HSE06-D3//r2SCAN+rVV10 run on CH4 on the hydroxylated (0001) face of alpha-phase Al2O3 bearing 15.3 bridging OH nm⁻², coverage 0.73 per nm², intact (remark: not checked against measurements) finished: binding energy to the surface (negative if bound) = -0.19 eV